Computed values

We ran DFT (LDA) on BiSeI(010) surface in Pnma (4.2-Å-thick slab) and found that its surface formation energy is 0.33 J m-2.